{"compound": "HCOOH on hydroxylated β-phase Ga2O3(010), 5.8 terminal and 5.8 bridging OH per nm²", "system": "coverage 0.73 per nm², reacted: split into CHO2 (on Ga) and H (on O), 1 O-H bond opened", "method": "r2SCAN+rVV10", "remark": "not checked against measurements; other products may be lower", "E_ads for reactive adsorption from the gas phase (negative if exothermic) [eV]": -1.42}